First-principles data

| Crystal | System | Functional | Remark | Heaped or upright form energy, taken relative to the flat-lying form [eV] |
|---|---|---|---|---|
| a 4-atom Sb cluster on monolayer MoTe2 | unreacted with the surface | r2SCAN+rVV10 | this method missed its lab check | -1.58 |